[HSE06] NaPtGaO4 (space group Imma): lattice thermal conductivity in its best direction at 300 K by the Boltzmann equation in HSE06 = 27.86 W/(m K)
[Boltzmann equation in r2SCAN+rVV10] NbBr2Cl2 (space group Immm): share of the lattice thermal conductivity that is tunnelling between modes at 300 K by the Boltzmann equation in r2SCAN = 5.85 %, ratio of the best direction's lattice thermal conductivity to the worst's at 300 K by the Boltzmann equation in r2SCAN = 8.87, lattice thermal conductivity in its worst direction at 300 K by the Boltzmann equation in r2SCAN = 0.53 W/(m K), mean width of the phonons, as a share of their frequency, at 300 K by the Boltzmann equation in r2SCAN = 2.24 %, mean lattice thermal conductivity in r2SCAN with dispersion forces at 300 K = 1.98 W/(m K)
[r2SCAN+U] MgNi4O8 (space group R-3m): gain of a non-collinear order over the lowest collinear one = 0.4 meV per magnetic atom, gain of a non-collinear order with the crystal held = 0.5 meV per magnetic atom, gain of a non-coplanar order over the lowest flat or collinear one = 0.0 meV per magnetic atom, gain of the lowest order found, collinear or not, over the try's own = 0.4 meV per magnetic atom, angle between the nearest spins that lie on no one line = 120 °, net moment per magnetic atom with spins free to turn = 0.00 μB
[r2SCAN+rVV10] TlScMo2O8 (space group P-3m1), (10-12) surface: surface energy = 0.42 J/m²
[r2SCAN+rVV10] NaCl-type thorium monoantimonide: shear modulus = 35 GPa, Young's modulus = 92 GPa
[r2SCAN] HfZr2O (space group Pnna): energy of formation = -1.48 eV per atom
[HSE06] HgCd4S5 (space group R3m): theoretical band gap = 1.50 eV
[r2SCAN+rVV10] Cu2Al2Te3S (101) (space group C2): surface energy = 0.55 J/m²
[r2SCAN, for one domain at 0 K] BaGeSi3O9 (space group P-6c2): size of the longitudinal piezoelectric coefficient d along c = 0.0 pC/N
[r2SCAN] VW7 (space group R-3m): shear modulus = 146 GPa, Young's modulus = 378 GPa
[r2SCAN] rhombohedral BiAlO3: lattice thermal conductivity in its best direction at 300 K by the Boltzmann equation in r2SCAN = 4.80 W/(m K)
[HSE06] KAgCO3 (space group Ibca): theoretical least direct gap = 3.84 eV
[r2SCAN+D4] cadmium hydroxide (space group P-3m1): static permittivity = 7.5
[r2SCAN] Y3GeS2 (space group P-3m1): energy of formation = -1.88 eV per atom
[PBEsol] TaNbCo (space group Fmmm): energy of formation = -0.23 eV per atom
[Boltzmann equation in the hybrid HSE06] Mg2CdZnO4 (space group I-42m), temperature: 300: mean lattice thermal conductivity at 300 K by the Boltzmann equation in HSE06 = 24.24 W/(m K), lattice thermal conductivity in its worst direction at 300 K by the Boltzmann equation in HSE06 = 16.68 W/(m K), ratio of the best direction's lattice thermal conductivity to the worst's at 300 K by the Boltzmann equation in HSE06 = 1.68, mean width of the phonons, as a share of their frequency, at 300 K by the Boltzmann equation in HSE06 = 0.86 %, share of the lattice thermal conductivity that is tunnelling between modes at 300 K by the Boltzmann equation in HSE06 = 0.97 %